Simulation summary

Q: What does HSE06 hybrid DFT give for Al on B's site next to Be on B's site in h-BN (P63/mmc) (at the measured lattice, charge 0, spin 1/2, about C1 symmetry, nucleus: B with 3 N at 1.41 to 1.44 Å, 1.41 Å from the atom with the most spin) (remark: in a test radical the isotropic part was over 25% off the all-electron value)?
A: The ¹¹B Fermi contact term A<sub>iso</sub> is -24.1 MHz and the ¹¹B anisotropic hyperfine constant b (A∥ = a + 2b) is 3.53 MHz.

Q: What does DD-r2SCAN give for the C<sub>O</sub>-F<sub>O</sub> associate in quartz (silicon(IV) oxide) (P3<sub>2</sub>21) (μ<sub>tot</sub>(q = +3) = 0 μB, μ<sub>tot</sub>(q = +2) = 1 μB) (remark: one charge is never the lowest (negative U); the pair isn't bound at some charges; an unsure charge correction; such values missed their lab check)?
A: The E<sub>rel</sub> (q = +3, from the q = +2 geometry) is 1.72 eV, the mean number of phonons emitted (Huang–Rhys factor) on relaxing in charge state +3 from the charge +2 geometry is 28, the effective phonon energy at charge +3, +3/+2 configuration coordinate is 55 meV, the E<sub>rel</sub> (q = +2, from the q = +3 geometry) is 1.71 eV, the mean number of phonons emitted (Huang–Rhys factor) on relaxing in charge state +2 from the charge +3 geometry is 28 and the effective phonon energy at charge +2, +3/+2 configuration coordinate is 55 meV.